Within PET-OMat-S (machine-learned potential), W4CoRhAl6 (space group P-3m1) is found to have a lowest optical phonon frequency at Γ (imaginary shown as negative) of 107.1 cm⁻¹.

titanium monosilicide (TiSi) (space group Cmmm) (+1% axial strain in the [001] direction) was studied in SG4, where its lowest optical phonon frequency at Γ (imaginary shown as negative) equals 153.3 cm⁻¹.

Ba3Zn2Ge2 (space group Immm) was studied in HSE, where its lowest optical phonon frequency at Γ (imaginary shown as negative) equals 47.18 cm⁻¹.

Al3BP3Sb (space group Amm2) was studied in MACE-MPA-0 (machine-learned potential), where its lowest optical phonon frequency at Γ (imaginary shown as negative) equals 84.19 cm⁻¹.

Within GGA-PBEsol, Mg4CdZnS6 (space group P2/m) is found to have a lowest optical phonon frequency at Γ (imaginary shown as negative) of 69.07 cm⁻¹, a mean electronic dielectric constant ε∞ of 6.607 and an isotropically averaged refractive index n(λ → ∞) of 2.571.

Zr2CrMnCo2 (space group Cmcm) was studied in PET-OMat-S (machine-learned potential), where its lowest optical phonon frequency at Γ (imaginary shown as negative) equals 69.45 cm⁻¹.

MnFe5Ni6 (space group Cmmm) was studied in SevenNet-0 (machine-learned potential), where its lowest optical phonon frequency at Γ (imaginary shown as negative) equals 94.84 cm⁻¹.

Within MACE-MPA-0 (machine-learned potential), V5RhIn2 (space group P-4m2) is found to have a lowest optical phonon frequency at Γ (imaginary shown as negative) of 57.31 cm⁻¹.

Within PET-OMAD-S (machine-learned potential), Ag2CdSiSe2Te2 (space group Fmm2) is found to have a lowest optical phonon frequency at Γ (imaginary shown as negative) of 26.95 cm⁻¹.

Cs4MgCdPb2 (space group C2/m) was studied in PET-MAD-S 1.6+D3(BJ) (machine-learned potential), where its lowest optical phonon frequency at Γ (imaginary shown as negative) equals 30.69 cm⁻¹.

Na2BaNb2O7 (space group I4/mmm) was studied in MACE-MPA-0 (machine-learned potential), where its lowest optical phonon frequency at Γ (imaginary shown as negative) equals -193.4 cm⁻¹.

strontium orthoplumbate (Sr2PbO4) (space group I4/mmm) was studied in vdW-DF-C09, where its lowest optical phonon frequency at Γ (imaginary shown as negative) equals -57.80 cm⁻¹.

InGe3O6H3 (space group R3m) was studied in MACE-MPA-0 (machine-learned potential) (remark: doubtful: it relaxed to a cell whose proportions differ from the given one's by over 8%), where its lowest optical phonon frequency at Γ (imaginary shown as negative) equals -197.3 cm⁻¹.

MnCoZrSi2 (space group I-4m2) was studied in LDA (remark: doubtful), where its lowest optical phonon frequency at Γ (imaginary shown as negative) equals 153.8 cm⁻¹.

V3CrN4 (space group R-3m) was studied in SevenNet-l3i5 (machine-learned potential), where its lowest optical phonon frequency at Γ (imaginary shown as negative) equals -115.6 cm⁻¹.

Hf2Al2NbN5 (space group R-3m) was studied in GGA-PBEsol, where its lowest optical phonon frequency at Γ (imaginary shown as negative) equals 92.10 cm⁻¹.

Within MACE-MPA-0 (machine-learned potential), MoRh3Al2 (space group P4/mmm) is found to have a lowest optical phonon frequency at Γ (imaginary shown as negative) of 91.45 cm⁻¹.

Within PET-OMat-S (machine-learned potential), V3Mo2Cr4 (space group P-3m1) is found to have a lowest optical phonon frequency at Γ (imaginary shown as negative) of 151.1 cm⁻¹.

Within GGA-PBEsol, Hf3Mo4N7 (space group C2/m) is found to have a lowest optical phonon frequency at Γ (imaginary shown as negative) of -26.30 cm⁻¹.

Pt2ZnSn4 (space group R-3m) was studied in PET-OMAD-S (machine-learned potential), where its lowest optical phonon frequency at Γ (imaginary shown as negative) equals 44.73 cm⁻¹.

C2H8IN (space group C2/m) (at a pressure of 4.5 GPa) was studied in optB88-vdW, where its lowest optical phonon frequency at Γ (imaginary shown as negative) equals 40.17 cm⁻¹.

Pd2Ni2GeTi (space group P4mm) was studied in PET-OMat-S (machine-learned potential), where its lowest optical phonon frequency at Γ (imaginary shown as negative) equals 62.34 cm⁻¹.

Pt5Cd (space group Cmmm) was studied in SevenNet-l3i5 (machine-learned potential), where its lowest optical phonon frequency at Γ (imaginary shown as negative) equals 73.04 cm⁻¹.

Mg2Cd3ZnO6 (space group P2/m) was studied in SevenNet-l3i5 (machine-learned potential), where its lowest optical phonon frequency at Γ (imaginary shown as negative) equals -79.54 cm⁻¹.

Mg2Hg3Se5 (space group I-4m2) was studied in PET-MAD-S 1.6 (machine-learned potential), where its lowest optical phonon frequency at Γ (imaginary shown as negative) equals 22.29 cm⁻¹.

Within GGA-PBEsol, HfTa2C (space group Cmmm) is found to have a lowest optical phonon frequency at Γ (imaginary shown as negative) of 108.3 cm⁻¹.

Re3Si (space group Fm-3m) was studied in GGA-PBEsol, where its lowest optical phonon frequency at Γ (imaginary shown as negative) equals 137.1 cm⁻¹.

Within GGA-PBEsol, Au3Ge (space group Pm-3m) is found to have a lowest optical phonon frequency at Γ (imaginary shown as negative) of 49.07 cm⁻¹.

Within HSE, CoAu3Sn4 (space group P-3m1) is found to have a lowest optical phonon frequency at Γ (imaginary shown as negative) of 48.15 cm⁻¹.

Within r2SCAN+D3(BJ), C14H8N2 (space group P2_1) (at a pressure of 3 GPa) (remark: doubtful: this method may have relaxed the cell to another structure than the given one) is found to have a lowest optical phonon frequency at Γ (imaginary shown as negative) of 41.46 cm⁻¹.

Within GGA-PBEsol, BeZn3SeTe3 (space group Amm2) is found to have a lowest optical phonon frequency at Γ (imaginary shown as negative) of 44.76 cm⁻¹.

SrAuSn2Ge (space group I4mm) was studied in PET-OMAD-S (machine-learned potential), where its lowest optical phonon frequency at Γ (imaginary shown as negative) equals 47.42 cm⁻¹.